First-principles data

Crystal & Symmetry & Functional & Surface energy γ [J m⁻²] \\
\hline
(101) Y2ThSiON4 surface & I4/mcm & r2SCAN meta-GGA & 1.7 \\